Calculated properties

orthorhombic Y$_5$Ga$_2$Si$_2$ in #64 / r²SCAN / absorption of a small sphere in water (400 to 700 nm): 19 μm²/μm³ / absorption of a small sphere in water (700 to 1350 nm): 7.3 μm²/μm³
orthorhombic BaAg$_2$SnS$_4$ in #23 / HSE06 / theoretical least direct gap: 1.94 eV / theoretical band gap with spin-orbit coupling: 1.39 eV / theoretical least direct gap with spin-orbit coupling: 1.94 eV [experiment: band gap = 1.88 eV (orthorhombic, single crystal)]
tetragonal V$_2$CuAu in #99 / r²SCAN / interband ε2 (0.5 eV): 40 / interband ε2 (0.75 eV): 39 / interband ε2 (1 eV): 31 / interband ε2 (1.25 eV): 24 / interband ε2 (1.5 eV): 30 / interband ε2 (2 eV): 33
orthorhombic NaMgH$_3$ in #62 / r²SCAN / mean Bader charge (Na): 0.86 e / mean Bader charge (Mg): 1.66 e / mean Bader charge (H): -0.84 e
half-Heusler NbCoSb in #216 / r²SCAN / permittivity at 633 nm (ε1): 32 / permittivity at 633 nm (ε2): 10
tetragonal La$_2$YMg$_3$ in #123 / r²SCAN / electrons per atom (filled shells, La 5d): 2.8 / band centre from the Fermi level (filled shells, La 5d): -1.11 eV / electrons per atom (filled shells, La 4f): 0.1 / band centre from the Fermi level (filled shells, La 4f): -0.63 eV / electrons per atom (filled shells, Y 4d): 2.4 / band centre from the Fermi level (filled shells, Y 4d): -1.07 eV
Y2RuZn2 in C2/m / r²SCAN / interband ε2 (0.5 eV): 80 / interband ε2 (0.75 eV): 52 / interband ε2 (1 eV): 40 / interband ε2 (1.25 eV): 27 / interband ε2 (1.5 eV): 24 / interband ε2 (2 eV): 18
orthorhombic VMoB in #62 / r²SCAN / mean Bader charge (V): 0.88 e / mean Bader charge (Mo): 0.44 e / mean Bader charge (B): -1.32 e